With r2SCAN+SOC, we obtain for ordered YNiGe0.5Si0.5 (No. 187) an average DOS within approximately ±0.2 eV of the Fermi level of 0.883 states/eV per atom.
Calculations on MgHfCu2Ga2 (P-3m1) with PBEsol yield an average DOS within approximately ±0.2 eV of the Fermi level of 0.274 states/eV per atom, a Voigt–Reuss–Hill shear modulus of 56.48 GPa, a modulus of elasticity (Hill average) of 140.6 GPa, a single-crystal elastic constant C11 of 224.8 GPa, a single-crystal elastic constant C12 of 66.59 GPa and a single-crystal elastic constant C13 of 36.95 GPa.